Calculated properties

Crystal	System	Method	Result
gaseous MoO2FCl⁻	doublet, anion of: chlorofluorodioxomolybdenum	ωB97X-D3(BJ)	integrated spin density on the F atom (Hirshfeld partitioning) 0.07; integrated spin density on the Cl atom (Hirshfeld partitioning) 0.07
gaseous InMeF(dmp)⁺	doublet, cation of: (3-dimethylaminopropyl)fluoro(methyl)indium	ωB97X-D3(BJ)	integrated spin density on the F atom (Hirshfeld partitioning) 0.02; Hirshfeld spin population on the 3-dimethylaminopropyl ligand 0.81